Computed values

V_O3 (threefold site) adjacent to Y in HfO2 with Δμ(O) = −3.9 eV by VASP (PBEsol, Makov-Payne) (remark: Fermi level 2 eV below the conduction edge) -> formation energy 1.38 eV